Within r2SCAN+D3(BJ), Hf₄Ni₄Bi₃Sb in #42 (remark: doubtful: the cell and its end members may not have kept one structure) is found to have a mixing enthalpy with respect to Pmma HfNiBi and Pmma HfNiSb of -1.619 meV atom⁻¹.